{"formula": "BaIn2Te4 (100) surface", "sg": "I422, no. 97", "case": "4.2 Å thin film", "xc": "HSE06 hybrid DFT", "mean distance to the nearest neighbour [Å]": 2.916, "distance between the film's outermost nuclei [Å]": 2.908, "shortest distance between two atoms [Å]": 2.807}
{"formula": "AgCu4 (101) surface", "sg": "P4/mmm, no. 123", "case": "10.6 Å thin film", "xc": "BEEF-vdW", "density of states within about 0.2 eV of the Fermi level [states/eV per atom]": 0.304}